DFT results

HSE run on Pt2MnSe6, P substitutional on Se (P_Se) (next to 1 Mn and 2 Pt) in a sheet, on 1 of 18 sublattice sites finished: energy of substitution = 1.17 eV
GGA-PBEsol run on RhRuMgSi (space group F-43m), Sn substitutional on Si (Sn_Si), on 1 of 8 sublattice sites finished: energy of substitution = 1.19 eV
SevenNet-0 (machine-learned potential) run on SiO2 (space group P6322), Pt substituting for Si, 1 in 12 finished: energy of substitution = 9.85 eV
HSE run on delta-Al3Ni2 (space group P-3m1), Mn substituting for Al (6-fold site), 1 in 18 finished: energy of substitution = 1.39 eV